{"formula": "CuTe2", "sg": "Pa-3", "case": "r2SCAN structure", "xc": "r2SCAN+SOC", "product of bulk resistivity and electron mean free path, ρ₀λ, for constant mean free path [×10⁻¹⁶ Ω m²]": 22.1}
{"formula": "reaction Rh(C2H4)2(Cp)* → Rh(cyclo[CCHCHCHCH])(C2H4)2* + H* on Rh(111) precovered with 1.9 (Cp) per nm²", "case": "1.57 nm² surface supercell", "xc": "r2SCAN+rVV10//rev-vdW-DF2", "remark": "the same calculation in rev-vdW-DF2 missed its lab check on clean surfaces' barriers; any barrier to entering the layer is left out; the slab's lower magnetic state isn't used", "E_TS − E(gas-phase reactant) [eV]": -0.91}
{"formula": "the gas-phase reaction Ir(EtCp)(cod) + H2O → Ir(OH)(cod) + EtCpH", "case": "cod: 1,5-cyclooctadiene", "xc": "ωB97M(2)//PBE0-D3(BJ)", "remark": "not checked against measurements", "enthalpy of reaction at 298 K [kJ mol⁻¹]": 239.3}
{"formula": "conversion of surface-bound cyclo[C(CCH)CCHCHCH] to cyclo[C(CCH)CCCHCH] by O adatoms, with OH* as co-product, on Ir(211)", "xc": "rev-vdW-DF2", "remark": "the barrier may be too low, as DFT didn't follow the whole path", "C-H bond length in the transition state (breaking bond) [Å]": 1.55, "H–O distance in the transition state, forming bond [Å]": 1.13, "abs(ν_imag) at the TS, rigid slab [cm^-1]": 699, "net QTAIM charge on the adsorbate in the transition state [e]": -1.40, "E_ZPE(TS) − E_ZPE(IS) [eV]": -0.15}
{"formula": "single Ru adatom on 1.5% biaxially tensile-strained Ti(0001)", "xc": "r2SCAN+rVV10", "remark": "this method missed its lab check on metal adatoms", "adsorption energy relative to the free atom (negative = bound) [eV]": -6.401}
{"formula": "Si substituting for Sc at the Σ3 (112)[1-10] symmetric tilt grain boundary in L1_2 Al3Sc", "case": "1 solute atom per 1.64 nm²", "xc": "DFT (r2SCAN)", "remark": "not checked against measurements", "solute segregation energy to the energetically preferred site from a substitutional site in bulk Al3Sc (negative if bound) [eV]": -2.17}
{"formula": "gas-phase reaction InBr3(AsH3) → InBr3 + AsH3", "xc": "PBE0-D3(BJ)", "In-As bond length to the leaving ligand in the reactant [Å]": 2.810, "summed Wiberg-Mayer bond order to the departing ligand": 0.47, "relaxed force constant of the cleaved bond, before cleavage [N/m]": 45, "total Bader charge of the departing ligand in the reactant complex [e]": 0.18, "electronic dissociation energy with fragments kept at their geometries in the reactant [kJ mol⁻¹]": 79}
{"formula": "SiO2/Si0.5Ge0.5(001) strained to Si", "case": "Si dangling bond (backed by two Si and one Ge, a centre of the Pb family) with B in place of the Si (charge 0; 1.2 Å into the Si0.5Ge0.5 from the interface; nearest its centre are B at 0.0 Å, Si at 2.0 Å and Si at 2.0 Å) in a stack", "xc": "PBEsol on HSE06 geometries", "remark": "atoms' shifts narrowly missed their lab check; one small model of the interface; the alloy is an ordered stand-in", "defect-induced initial-state ΔE_B(O 1s) for one atom at a distance of 4.1 Å from the defect center [eV]": -0.03, "defect-induced initial-state ΔE_B(O 1s) for one atom at a distance of 4.2 Å from the defect center [eV]": -0.06}
{"formula": "clean TiN(100) surface", "case": "reaction [C4H7O]* + Mo(cht)(CO)3 → [C4H7O]Mo(cht)(CO)2* + CO (Mo(cht)(CO)3 = tricarbonyl(cycloheptatriene)molybdenum) at a full inhibitor layer of butanal (bound by butanal → C4H7O* + ½ H2; 5.6 per nm²), surface cell area 1.78 nm², p = 10 Pa", "xc": "transition-state theory on rev-vdW-DF2//r2SCAN+rVV10", "remark": "not checked against measurements; a spectator ligand has slipped on or left its metal; its electronic state is in doubt; with estimated vibrations", "Arrhenius activation energy of the surface reaction starting from the adsorbed state at 250 °C [eV]": 3.24, "log10 of the rate constant from the adsorbed state in s⁻¹ at 250 °C": -20.4}
{"formula": "low-density non-crystalline InGaZnO4 (mass density 5.53 g/cm³)", "case": "Ga atom (neighbours O at 1.81, 1.82 and 1.85 Å; nearest metal Zn at 3.15 Å; 1.86 Å from the defect) with the most spin in its sphere at an O vacancy (charge +1; the missing O was bonded to 1 In, 1 Ga and 1 Zn; nearest metals Ga at 1.9 Å, In at 2.1 Å, Zn at 2.7 Å, Zn at 2.8 Å and Zn at 3.4 Å)", "xc": "LAK on r2SCAN geometries", "remark": "not checked against measurements; a learned potential made the glass; it may ionize in a larger cell; the isotropic part lacks core polarization; this form is never the stable one in HSE06", "isotropic component of the ⁶⁹Ga hyperfine coupling tensor [MHz]": 1041, "principal ⁶⁹Ga hyperfine coupling constant of smallest magnitude [MHz]": 990, "⁶⁹Ga hyperfine principal value (intermediate in magnitude) [MHz]": 993, "principal ⁶⁹Ga hyperfine coupling constant of largest magnitude [MHz]": 1139}
{"formula": "silylation channel of the gas-phase SiH2Cl2 + SiH4 reaction leading to SiH3SiH2Cl + HCl", "xc": "PBE0-D3(BJ)//ωB97X-D3(BJ)", "remark": "not checked against measurements", "enthalpic barrier at 298 K from infinitely separated reactants along the singlet reaction path [kJ mol⁻¹]": 205.1}
{"formula": "free-standing HfO2 slab (parent phase: tetragonal P42/nmc, orientation: (110), cation layers: 4)", "case": "indices referred to a 3.6 × 3.6 × 5.2 Å cell, in-plane lattice parameters optimized, as-cut areas used, clean surfaces, symmetry-constrained", "xc": "HSE06 on r2SCAN+rVV10 geometries", "remark": "this method missed its lab check; keeps its phase only while its symmetry is held; the k-mesh can miss a band edge", "IP (bulk VBM, average of both sides) [eV]": 9.19}